Calculated properties

| formula | space group | system | theory | remark | result |
|---|---|---|---|---|---|
| wurtzite GaN | P63mc | B on Ga's site next to interstitial Ga, charge 0, spin 1/2, about Cs symmetry, nucleus: N with 1 B at 1.32 Å and 2 Ga at 1.88 Å, with the most spin | DD-PBE0 on HSE06 geometries | - | isotropic ¹⁴N hyperfine coupling a 13.4 MHz; axial ¹⁴N hyperfine coupling b (A∥ = a + 2b) 17.1 MHz; net spin on the atom (in its Voronoi cell) 0.314 electrons |
| zinc-blende BN | - | vanadium replacing B, charge -1, spin 3/2, about C3v symmetry, nucleus: N with 3 B at 1.50 to 1.51 Å and 1 V at 1.86 Å, 1.86 Å from the atom with the most spin, mean of 3 alike | PBEsol on HSE06 geometries | - | isotropic ¹⁴N hyperfine coupling a -2.46 MHz; axial ¹⁴N hyperfine coupling b (A∥ = a + 2b) -0.28 MHz; quadrupole coupling eQVzz/h of ¹⁴N -2.06 MHz; net spin on the atom (in its Voronoi cell) 0.040 electrons |
| wurtzite AlN | - | S_N–V_N complex, charge -1, spin 1/2, about C1 symmetry, nucleus: N with 4 Al at 1.84 to 1.93 Å, 4.37 Å from the atom with the most spin | HSE06 | - | isotropic ¹⁴N hyperfine coupling a 17.8 MHz; axial ¹⁴N hyperfine coupling b (A∥ = a + 2b) 1.55 MHz; quadrupole coupling eQVzz/h of ¹⁴N -0.43 MHz; field-gradient asymmetry η 0.51; net spin on the atom (in its Voronoi cell) 0.037 electrons; net s spin on the atom (in its PAW sphere) 0.006 electrons |
| orthorhombic Si2N2O | Cmc21, orthorhombic | N_O–N_O complex, charge -1, spin 1/2, about Cs symmetry, nucleus: N with 2 Si at 1.62 Å, part of the defect, 4.02 Å from the atom with the most spin | DD-PBE0 on HSE06 geometries | this charge is never the stable one | isotropic ¹⁴N hyperfine coupling a 1.19 MHz; axial ¹⁴N hyperfine coupling b (A∥ = a + 2b) 0.37 MHz; quadrupole coupling eQVzz/h of ¹⁴N 0.83 MHz; net spin on the atom (in its Voronoi cell) 0.006 electrons |
| β-Si3N4 | P63/m | Si on N's site next to Si on N's site, charge +1, spin 1/2, on the N site with 3 Si at a mean 1.73 Å and the N site with 3 Si at a mean 1.73 Å, about C3 symmetry, nucleus: N with 3 Si at 1.72 Å, 6.01 Å from the atom with the most spin | PBEsol on HSE06 geometries | this charge is never the stable one | isotropic ¹⁴N hyperfine coupling a 1.00 MHz; axial ¹⁴N hyperfine coupling b (A∥ = a + 2b) 0.19 MHz; quadrupole coupling eQVzz/h of ¹⁴N -1.76 MHz; net spin on the atom (in its Voronoi cell) 0.004 electrons |